crystal  functional  remark  result
F-43m InAs(110) on I-42d AgGaSe2(101)  r²SCAN+rVV10  -  work of separation 0.55 J/m²; shortest distance across 2.42 Å; interface dipole -0.45 eV
Hf (10-10) (P63/mmc) deposited on ZrO2 (100) (Pca21)  r²SCAN+rVV10  this method failed a lab check: work of separation  work of separation 2.56 J/m²
interface between RuAl (110) and MoO2 (100)  r²SCAN+rVV10  this method failed its lab check  work of separation 2.01 J/m²; work of adhesion (at most twice the metal's surface energy) 2.01 J/m²; contact angle 105 degrees
CrSb (0001) (P63/mmc) deposited on TaSb2 (20-1) (C2/m)  r²SCAN+rVV10  -  work of separation 1.81 J/m²; shortest distance across 2.59 Å; contact potential -1.46 eV